Computed values

Compound; Space group; Case; Functional; Result
I41/amd ZrSiO4(110) on I-42d SiO2(101); -; -; r²SCAN+rVV10; shortest nearest-neighbour distance across the interface 1.65 Å
hexagonal SmIr3B2; P6/mmm, #191; electrons; HSE06; "Seebeck coefficient (1e+18 cm⁻³ doping, 600 K) -10 μV K⁻¹; Seebeck coefficient (1e+19 cm⁻³ doping, 600 K) -10 μV K⁻¹; Seebeck coefficient (1e+20 cm⁻³ doping, 600 K) -10 μV K⁻¹; Seebeck coefficient (1e+21 cm⁻³ doping, 600 K) -10 μV K⁻¹"
orthorhombic La2AgAuZn4; Amm2, #38; -; r2SCAN; "electric field gradient V_zz at Au 24.8 ×10²¹ V/m²; electric field gradient asymmetry η at the gold nucleus 0.41; unsigned quadrupole coupling constant (QCC) of Au 327 MHz; highest Au NQR frequency 168 MHz"
triclinic Pt13B2; P-1, #2; -; r2SCAN; electric field gradient V_zz at B -0.47 ×10²¹ V/m²